crystal; space group; case; theory; remark; interstitial N–vacancy binding energy without zero-point correction (positive = attractive) [eV]; trapping energy of interstitial nitrogen at the vacancy (positive if trapping is favourable, including r2SCAN zero-point energy) [eV]
NiSi; Pnma; one N atom captured by the Si monovacancy, 2 Si and 2 Ni around N, with one Ni hop giving V_Ni + Ni_Si; RPBE on rescaled r2SCAN geometries; not checked against measurements; 0.66; 0.66
TaC; Fm-3m; one N atom captured by the C monovacancy, N at a site neighboring 6 Ta; r2SCAN+rVV10 on rescaled r2SCAN geometries; not checked against measurements; 5.34; 5.40